1. S at the Σ9 symmetric tilt GB in fcc Rh with boundary plane (114) and tilt axis [1-10], substituting for Rh, 3.26 solute atoms per nm²: DFT (r2SCAN) (remark: the solute changed the boundary's structure) smallest distance between an sulfur atom and any rhodium atom 2.33 Å, nearest-neighbor S-S distance (shortest) 2.69 Å, QTAIM (Bader) atomic charge of the S solute -0.29 e, extra boundary-normal displacement of the grains compared with the clean boundary (positive = expansion) 0.04 Å